DFT results

We ran PBEsol ΔSCF on r2SCAN+rVV10 geometries on a Zr atom (in C2H7NOZr; bonded to O and N, and to 3 O of the surface) of the adsorbed product of the step (O)2Zr(NMe2)2* + H2O → (O)2Zr(NMe2)(OH)* + HNMe2 (earlier: Zr(NMe2)4 binds at O-H and loses NMe2 as HNMe2, then the grafted group loses NMe2 as HNMe2 to another O-H) on hydroxylated monoclinic ZrO2(-111) surface (4.5 bridging OH/nm²) (adsorbate coverage of 0.75 per nm²) (remark: its lab check passed, but had no case like this; its calibration, in a metal, may not carry over; the product may have lower forms; less sure for a transition metal in a compound) and found that its core-level Zr 3d5/2 binding energy (from the vacuum level of the adsorbate-free surface, calibrated to one measured line) is 185.47 eV.